DFT results

HSE06 run on Lu1 Nb1 O8 Si2 [I-4], Ge substituting for Si (site 2 of 2), 1 in 8 (remark: doubtful: it includes the strain energy of another functional's geometry) finished: substitution energy = 3.40 eV
HSE06 run on ordered YSc2.5In0.5N4 [P4/mmm], neutral In antisite on the Sc site (site 2 of 2), 32-atom cell finished: calculated widest gap near the Fermi level = 1.496 eV, calculated gap between filled and empty levels = 1.496 eV
PET-OMat-S (machine-learned potential) run on Cr2GaN [R3m], (11-20) surface, 4.2 Å film finished: surface energy = 1.75 J/m²
HSE06 run on ordered Cs1.5Rb1.5Bi(11-20) slab [P3m1], 6.4 Å film finished: electron affinity = 1.64 eV
HSE06 run on Al2 C1 O1(110) slab [I-42d], 7.8 Å film finished: surface energy = 2.02 J/m²
HSE06 run on Cl1 Fr2 H1 [R-3m], neutral Fr vacancy, 28-atom cell, from the pure elements (remark: doubtful: it includes the strain energy of another functional's geometry) finished: formation energy = 3.33 eV
vdW-DF3-opt2 run on Cu2 Ge1 Hg1 S2 Se2 [C2], I substituting for Se, 1 in 8 (remark: doubtful: it includes the strain energy of another functional's geometry) finished: substitution energy = 0.49 eV
HSE06 run on Al3 Ga2 Pt1 Sc3(10-10) slab [P-62m], 17.3 Å film (remark: doubtful: it includes the strain energy of another functional's geometry) finished: surface energy = 1.78 J/m²
N12 run on Ca3 N3 W1 [P63/m] (remark: doubtful: it includes the strain energy of another functional's geometry) finished: formation energy = -0.68 eV per atom
optB86b-vdW run on H2 S2 Se1 Th2, Te substituting for Se in a sheet, 1 in 4 (remark: doubtful: it includes the strain energy of another functional's geometry) finished: substitution energy = 1.03 eV
r2SCAN run on C2 F3 Sc4, B substituting for C in a sheet, 1 in 8 finished: density of states within about 0.4 eV of the Fermi level = 0.265 states/eV per atom
PBEsol run on Ru3 Ta1(0001) slab [P63/mmc], 8.7 Å film (remark: doubtful) finished: density of states within about 0.2 eV of the Fermi level = 0.953 states/eV per atom
MS0 run on As3 Ra1 [C2/m], K substituting for Ra, 1 in 8 finished: density of states within about 0.4 eV of the Fermi level = 0.123 states/eV per atom
optPBE-vdW run on Ni1 O6 Pt1 Sr2 [R-3] finished: calculated gap between filled and empty levels = 0.044 eV
HSE06 run on Co3Pt4Cu [P4/mmm], (110) surface, 9.5 Å film (remark: doubtful: the cells may be in different spin or electronic states, so their differences needn't come from the stated change) finished: density of states within about 0.2 eV of the Fermi level = 0.300 states/eV per atom, spin polarisation near the Fermi level = -28.40 %, largest spin moment on one atom = 2.581 μB
r2SCAN run on Heusler VRu2Ga, neutral Ru antisite on the Ga site, 32-atom cell finished: density of states within about 0.4 eV of the Fermi level = 0.345 states/eV per atom
MS-B86bl run on Co1 Cu2 Pt1(100) slab [I4/mmm], 5.5 Å film finished: net magnetic moment = 0.59 μB per atom
r2SCAN run on ordered Hf0.75Zr0.25O2 [I-42m], neutral Hf vacancy (site 1 of 2), 24-atom cell finished: largest shift of a host atom = 0.232 Å
r2SCAN run on Al4 Mn1 Ni2 [R-3m] finished: density of states within about 0.4 eV of the Fermi level = 0.379 states/eV per atom, spin polarisation near the Fermi level = -13.93 %, largest spin moment on one atom = 3.367 μB
vdW-DF3-opt1 run on ordered PbSe0.5Te0.5 [Pmmn], neutral Te antisite on the Se site, 32-atom cell, from the pure elements (remark: doubtful: it includes the strain energy of another functional's geometry) finished: formation energy = 0.32 eV
r²SCAN+rVV10 run on Cr1 Cs3 F6 [Fm-3m] finished: net magnetic moment = 0.30 μB per atom
r2SCAN run on Fe1 Pt2 Ti1, thin (100)-oriented layer, about 8 Å thick ({110} on the underlying tetragonal axes), with Mn for the outermost Fe (remark: doubtful) finished: net magnetic moment = 0.73 μB per atom
WC run on Ge3 N4 [I41/amd], Cu substituting for Ge (4-fold site), 1 in 12 (remark: doubtful: it includes the strain energy of another functional's geometry) finished: substitution energy = 4.20 eV
SG4 run on In1 Ti8(001) slab [I4/mmm], 5.9 Å film (remark: doubtful: it includes the strain energy of another functional's geometry) finished: surface energy = 1.88 J/m²
r2SCAN run on La1 Mg9 Y2 [C2/m], neutral Mg antisite on the Y site, 36-atom cell finished: mean outward shift of the defect site's first shell of neighbours = -0.002 Å, largest shift of a host atom = 0.102 Å
r2SCAN run on ordered Sr0.75Ca0.25Ag2 [C2] finished: density = 6.468 g/cm³, mean distance to the nearest neighbour = 2.943 Å, lattice constant a = 8.994 Å, lattice constant b = 8.218 Å, lattice constant c = 8.980 Å, β of the conventional cell = 115.6 °
PBEsol run on Y2FeCo3 [P63/mmc], (10-10) surface, 4.4 Å film finished: density of states within about 0.2 eV of the Fermi level = 1.252 states/eV per atom, spin polarisation near the Fermi level = -54.34 %, largest spin moment on one atom = 2.516 μB
HSE06 run on N1 Sc3 Zn1(110) slab [Cmcm], 6.3 Å film finished: density of states within about 0.2 eV of the Fermi level = 0.640 states/eV per atom
HSE06 run on Mn1 Sb2 Sr1(101) slab [P4/nmm], 8.1 Å film (remark: not the ground state) finished: density of states within about 0.2 eV of the Fermi level = 0.281 states/eV per atom, spin polarisation near the Fermi level = 1.69 %, largest spin moment on one atom = 3.773 μB
HSE06 run on Sb1 Sc6 Se5(010) slab [C2/m], 11.6 Å film finished: calculated band gap = 0.00 eV
PBEsol run on Co5 Mn1(110) slab [P4/mmm], 5.2 Å film finished: mean distance to the nearest neighbour = 2.415 Å, distance between the film's outermost nuclei = 4.049 Å, shortest distance between two atoms = 2.379 Å
LDA run on NbIrNi4 [F-43m] finished: density of states within about 0.4 eV of the Fermi level = 1.140 states/eV per atom